Task: estimate the r2SCAN+rVV10 result for the reaction Si3H8(g) → Si3H7* + H* (dissociative adsorption; Si3H7 goes to the Si rest atom and H to the Si adatom) at an adatom and the nearest rest atom (bare Si and bare Si) on clean Si(111)-(2×2) adatom reconstruction (1.54 nm² cell).
Answer: Si-Si distance at the transition state (a bond that the reaction forms) 2.68 Å, H-Si distance at the transition state (a bond that the reaction forms) 1.81 Å, Si-H distance at the transition state (a bond that the reaction breaks) 1.70 Å and lower bound on the transition state's imaginary frequency 338 cm-1